Calculated properties

We ran HSEsol on a (100) surface slab of VTaC₂ (~13 Å thick, outermost V replaced by Nb) and found that its work function is 3.58 eV.
We ran HSE12s on a sheet of Hf4NbS10 (C2/m) (2 layers) and found that its work function is 5.53 eV.
We ran r²SCAN on the (100) face of SrPdZnGe₂ (I4̄m2, #119) (film thickness 6.4 Å) and found that its work function is 3.83 eV.
We ran r²SCAN on the (11-20) surface of TaSn2 (P6222) (3.6 Å film) and found that its work function is 4.29 eV.
We ran WC on a (001) film of ZrTiSn (about 8 Å thick (on the ordered crystal's own axes)) and found that its work function is 3.25 eV.
We ran r²SCAN on a (101̄0) surface slab of Nb₂RuAl₃ (~13 Å thick, indexed on the ordered crystal's axes, outermost Al replaced by Si) and found that its work function is 4.01 eV.
We ran PBEsol on the (110) face of ZrTiNbN₃ (I4mm, #107) (film thickness 4.4 Å) and found that its work function is 2.95 eV.
We ran PBEsol on the (100) surface of Ag3Cu (P4/nmm) (4.3 Å film) (remark: doubtful) and found that its work function is 4.37 eV.
When the (001) surface of CoNi2 (I41/amd) (15.5 Å film) is calculated with PBEsol, the work function is 4.93 eV.
We ran vdW-DF3-opt2 on the (100) face of MgPt₂Al (I4/mmm, #139) (film thickness 4.1 Å) (remark: doubtful) and found that its work function is 4.34 eV.
We ran r2SCAN+D3(BJ)-ATM on the (101) face of MoIr (P4/mmm, #123) (film thickness 8.9 Å) and found that its work function is 5.01 eV.
When the (101̄1) face of Pd₂Ni₂Zn₃ (R3̄m, #166) (film thickness 3.5 Å) is calculated with r2SCAN+rVV10, the work function is 4.38 eV.